1. hydrogen-terminated silicon (100)-(2×1) with one hydrogen atom at each end of every dimer, band of the bend of CH bonded to two C and Hf (mixed with the rock of CH3 bonded to N; the 3rd highest in wavenumber of 6 such; 2 modes per cell) at the reacting site after the step Si-H* + HfCp(NMe2)3 → Si-Hf(C5H5)(NMe2)2* + HNMe2, 1.2 nm² surface cell: r2SCAN+rVV10 (remark: the product may have lower forms) proportion of the band due to the named motion 60 %
2. OH-terminated α-cristobalite SiO2(101) with 4.9 single Si-OH groups per nm², band of the bend of OH bonded to Si (mixed with the motion of the slab's own bonds; the 2nd highest in wavenumber of 3 such; one mode per cell) at the reacting site before the step Hf-O-H* + HfCl4 → Hf-O-HfCl3* + HCl (earlier: HfCl4 binds at O-H and loses Cl as HCl, then H2O replaces the grafted group's Cl with OH, releasing HCl (three times)), 1.6 nm² surface cell: r2SCAN+rVV10 proportion of the band due to the named motion 73 %
3. β-phase Si3N4 (0001) surface with areal densities of 6.0 NH2/nm² and 6.0 NH/nm², band of the skeletal bend at N bonded to two C and Si (mixed with the skeletal bend at Si bonded to C and three N; one mode per cell) at the reacting site after the step N-H* + SiMe2(NMe2)2 → N-SiMe(NMe2)2* + CH4, 1.5 nm² surface cell: r2SCAN+rVV10 (remark: the product may have lower forms) proportion of the band due to the named motion 55 %